Computed values

compound & system & method & Mn-C distance (bond that the reaction breaks) [Å] & Mn-C Mayer bond order (bond that the reaction breaks) & H-O distance (bond that the reaction breaks) [Å] & H-O Mayer bond order (bond that the reaction breaks) & Mn-O distance (bond that the reaction forms) [Å] & Mn-O Mayer bond order (bond that the reaction forms) \\
\hline
reactant complex of the gas-phase protolysis MnCp2 + CH3C(O)OH → Mn(CH3C(O)O)Cp + CpH & sextet & ωB97X-D3(BJ) & 2.36 & 1.13 & 0.98 & 0.89 & 2.28 & 0.24 \\